PET-OMAD-S (machine-learned potential) predicts that Rb2 Sn1 Te4 Zn2 (C2/m, No. 12) (remark: without LO-TO splitting) has a highest optical phonon frequency at Γ of 194 cm^-1. DFT-PBEsol gives Ba1 Be1 O4 Sn1 (Cm, No. 8) (remark: without LO-TO splitting) a highest optical phonon frequency at Γ of 797 cm^-1. DFT-r2SCAN predicts that ordered Hf₀.₅Zr₀.₅VSi (I4mm, No. 107) (in the HfZrNb₂Si₂ lattice) (remark: without LO-TO splitting) has a highest optical phonon frequency at Γ of 327 cm^-1. r2SCAN+D3(BJ) predicts that Mo2 S8 Ta1 W1 (P3m1, No. 156) (under biaxial strain of +0.5% in the (0001) plane) (remark: without LO-TO splitting) has a highest optical phonon frequency at Γ of 462 cm^-1.